At the rev-vdW-DF2 level, a stack of α-In2Se3-type In2S3 (fourfold side down), α-In2Se3-type In2S3 (fourfold side down) and α-In2Se3-type In2S3 (fourfold side up) (bottom to top) in AbBcA BaAcB AcBbA stacking (sites lettered from the bottom, anions in capitals) (remark: not checked against measurements; rough, as the gap is nearly or fully closed; this method probably binds layers somewhat too strongly) shows an interlayer binding energy per interface of 16.78 meV Å⁻². According to rev-vdW-DF2, a 4-layer stack of H-MoTe2 in AbA BcB AbA BcB stacking (sites lettered from the bottom, anions in capitals) (remark: not checked against measurements; sensitive to the choice of valence shells) has an interlayer binding energy per interface of 22.77 meV Å⁻². According to rev-vdW-DF2, a 6-layer stack of BN in Ab Bc Ab Bc Ca Bc stacking (sites lettered from the bottom, anions in capitals) (remark: not checked against measurements; this method probably binds layers somewhat too strongly) has an interlayer binding energy per interface of 21.42 meV Å⁻². According to optB86b-vdW, a single GaS sheet on a polar monolayer Ga2Te3 substrate of the α-In2Se3 structure type (2×2 on √3×√3 cells, rotated by 30°, the polar layer strained to fit, the polar layer's dipole away from GaS, which lies on its sixfold side) (remark: not checked against measurements; sensitive to the choice of valence shells) has an interlayer binding energy per unit area of 16.17 meV Å⁻² and a vertical separation between the closest atomic planes of neighboring layers of 3.510 angstrom. At the LDA level, a parallel bilayer of CdI2-type ZnBr2 on ZrS2 sliding from AbC AbC to AbC BcA stacking (sites lettered from the bottom, anions in capitals, strained to a common lattice) (remark: not checked against measurements; the LDA lacks long-range dispersion) shows an interlayer binding energy, AbC AbC stacking of 9.81 meV Å⁻². At the optB86b-vdW level, 2L-PtS2 (antiparallel, AbC AcB → AbC BaC sliding) (at +4% biaxial strain, sites lettered from the bottom, anions in capitals) (remark: not checked against measurements; this method probably binds layers somewhat too strongly) shows an interlayer binding energy per unit area of 24.40 meV Å⁻², an E_barrier for interlayer sliding of 28.76 meV per unit cell and an interlayer sliding barrier per unit area of 2.445 meV Å⁻². According to r²SCAN+rVV10, monolayer PtS2 supported by a polar CuBiP2S6 monolayer (√3×√3 on 1×1 cells, rotated by 30°, the polar layer strained to fit, the polar layer's dipole towards PtS2, which lies on its side with the Cu) (remark: not checked against measurements) has an interlayer binding energy per unit area of 18.78 meV Å⁻², a vertical separation between the closest atomic planes of neighboring layers of 3.040 angstrom, an electrostatic potential offset of the upper vacuum from the lower vacuum of 0.148 V and a Δne (polar layer → PtS2) of 5.50 ×10¹² cm⁻². At the rev-vdW-DF2 level, a 6-layer stack of MoS2 in AbA BcB CaC AbA CaC AbA stacking (sites lettered from the bottom, anions in capitals) (remark: not checked against measurements; this method probably binds layers somewhat too strongly) shows an interlayer binding energy per interface of 22.66 meV Å⁻². At the optB86b-vdW level, a bilayer of GaSe-type Ga2SSe (S-Ga-Ga-Se from the bottom) on ZrS2 sliding from AbC AbbA to AbC BccB stacking (sites lettered from the bottom, anions in capitals, strained to a common lattice) (remark: not checked against measurements; sensitive to the choice of valence shells) shows an interlayer binding energy (in AbC AbbA stacking) of 20.71 meV/Å², a ΔE_slide out of AbC AbbA stacking of 24.40 meV per unit cell, a ΔE_slide/A out of AbC AbbA stacking of 2.093 meV Å⁻², a ΔEs per unit cell, starting from AbC BccB stacking of 6.57 meV per unit cell and a peak interlayer shear stress (out of AbC AbbA stacking) of 433 MPa. According to rev-vdW-DF2, an InS monolayer with the GaSe structure on polar monolayer In2S3 with the α-In2Se3 structure (1×1 on 1×1 cells, the polar layer strained to fit, the polar layer's dipole away from GaSe-type InS, which lies on its sixfold side) (remark: not checked against measurements; this method probably binds layers somewhat too strongly) has an interlayer binding energy per unit area of 16.62 meV Å⁻². According to optB86b-vdW, 4L GaSe (stacking sequence AbbA CaaC AccA CbbC, from the bottom) (sites lettered from the bottom, anions in capitals) (remark: not checked against measurements; sensitive to the choice of valence shells) has an interlayer binding energy per interface of 18.68 meV Å⁻².